{"formula": "RbLiNpO3", "sg": "Cmcm", "xc": "DFT-r2SCAN", "CBM effective mass [m₀]": 4.00}
{"formula": "CaGdCuSe₂S", "sg": "Cmcm", "xc": "DFT-r2SCAN", "CBM effective mass [m₀]": 0.71}
{"formula": "lithium cobalt selenide LiCoSe₂", "sg": "P-3m1", "xc": "DFT-r2SCAN", "CBM effective mass [m₀]": 0.77}
{"formula": "cubic lead titanate", "xc": "DFT-r2SCAN", "CBM effective mass [m₀]": 0.76}